DFT results

Task: estimate the PBEsol ΔSCF on r2SCAN+rVV10 geometries result for a Ru atom (in a molecule with no bond to the surface; bonded to 10 C) of intact adsorbed (2,4-dimethylpentadienyl)(ethylcyclopentadienyl)ruthenium on β-Si$_3$N$_4$(0001) surface with 6.0 NH$_2$ and 6.0 NH groups per nm² (coverage 0.67 × 10¹⁴ cm⁻²) (remark: its lab check passed, but had no case like this; its calibration, in a metal, may not carry over; less sure for a transition metal in a compound).
Answer: Ru 3d5/2 binding energy (referenced to the vacuum level of the adsorbate-free surface, calibrated to one measured line) 284.91 eV

Q: What does r2SCAN ΔSCF on r2SCAN+rVV10 geometries give for a surface Ru atom (bonded to 9 Ru, and to Cl and Si of the adsorbate; 1.2 Å below the adsorbate-free surface's top heavy atom) beside the adsorbed product of the step Si2Cl6 → SiCl3* + SiCl3* (SiCl3 = trichlorosilyl) on Ru(0001), with a quarter layer of O in hcp hollows (2×2) (coverage 0.99 per nm²) (remark: its lab check passed, but had no case like this; the product may have lower forms)?
A: The Ru 3d5/2 core-level binding energy relative to E$_F$ (calibrated against one experimental peak) is 279.77 eV, the binding energy offset of the ruthenium 3d5/2 photoemission peak from the substrate's own peak is -0.23 eV, the initial-state contribution to the substrate-referenced ruthenium 3d5/2 binding-energy shift is -0.18 eV and the Ru 3d5/2 core-level shift from the substrate line (final-state part only) is -0.05 eV.

Task: estimate the RPBE ΔSCF on r2SCAN+rVV10 geometries result for a surface Ru atom (bonded to H, 6 Al and 4 Ru; level with the adsorbate-free surface's top heavy atom) beside intact adsorbed dicobalt hexacarbonyl tert-butylacetylene on clean RuAl(110) (coverage 1.00 × 10¹⁴ cm⁻²) (remark: its lab check passed, but had no case like this; partly dissociated, with a bond stretched by over 18%; its calibration, in a metal, may not carry over; at best metastable, as a reacted form is lower).
Answer: Ru 3d5/2 core-level binding energy relative to E$_F$ (calibrated against one experimental peak) 278.61 eV

Task: estimate the PBEsol ΔSCF on r2SCAN+rVV10 geometries result for a Ru atom (in O3Ru; bonded to 3 O, and to Ir of the surface) of the adsorbed product of the step RuO4 → RuO3* + O* on clean Ir(111) (coverage 0.98 × 10¹⁴ cm⁻²) (remark: its lab check passed, but had no case like this; its calibration, in a metal, may not carry over; the product may have lower forms; less sure for a transition metal in a compound).
Answer: Ru 3d5/2 core-level binding energy relative to E$_F$ (calibrated against one experimental peak) 281.73 eV

Task: estimate the r2SCAN ΔSCF on r2SCAN+rVV10 geometries result for a Ru atom (in C5H5O3Ru; bonded to 3 C, and to 2 O of the surface) of the adsorbed product of the step O-Ru(C5H5)* + O3 → O-Ru(C5H5O3)* (earlier: RuCp2 binds at O-H and loses Cp as CpH) on α-cristobalite SiO2(101) with 4.9 single silanols per nm² (coverage 0.61 per nm²) (remark: its lab check passed, but had no case like this; its calibration, in a metal, may not carry over; the product may have lower forms; about the mean of a spin-split line; less sure for a transition metal in a compound).
Answer: Ru 3d5/2 binding energy (referenced to the vacuum level of the adsorbate-free surface, calibrated to one measured line) 287.03 eV

Task: estimate the HSE06 ΔSCF on r2SCAN+rVV10 geometries result for a Ru atom (in O3Ru; bonded to 3 O, and to In of the surface) of reacted RuO4 (split into O3Ru (on In and P) and O (on In and P)) on bare InP(110) (coverage 0.68 per nm²) (remark: its lab check passed, but had no case like this; its calibration, in a metal, may not carry over; other products may be lower; less sure, as electrons probably drifted into a level that the hole pulls down; less sure for a transition metal in a compound).
Answer: Ru 3d5/2 binding energy (referenced to the vacuum level of the adsorbate-free surface, calibrated to one measured line) 286.26 eV

Task: estimate the r2SCAN ΔSCF on r2SCAN+rVV10 geometries result for a Ru atom (bonded to 10 C) of intact adsorbed RuCp2 on clean m-HfO$_2$(001) (coverage 0.95 × 10¹⁴ cm⁻²) (remark: its lab check passed, but had no case like this; the surface is metastable, as it has a lower form; its calibration, in a metal, may not carry over; a bond of the surface opens; less sure for a transition metal in a compound).
Answer: Ru 3d5/2 binding energy (referenced to the vacuum level of the adsorbate-free surface, calibrated to one measured line) 286.35 eV